Calculated properties

Compound & Symmetry & Functional & Magnetic moment [μB per atom] \\
\hline
Ba$_{4}$P$_{2}$Te & I$\bar{4}$2d & r²SCAN+rVV10 & 0.00 \\